Calculated properties

Cu 5-mer on clean Ge(100) reconstructed p(2×2) with buckled dimers (lowest total energy among the structures sampled, no cluster-surface reaction) was studied in rev-vdW-DF2 (remark: the same calculation in r2SCAN+rVV10 missed its lab check; an atom lies within the surface; may include a change of the surface itself; includes the cost of raising sunken adatoms to the surface), where its cluster binding energy per atom vs. separated adatoms on the surface (positive = bound) equals 0.40 eV and its E_detach (one atom to an isolated adatom) equals 0.59 eV.